First-principles data

PET-OMAD-S (machine-learned potential) predicts that PtZn5 in P2/m has a maximum zone-centre vibrational frequency of the computational cell of 220.6 cm^-1.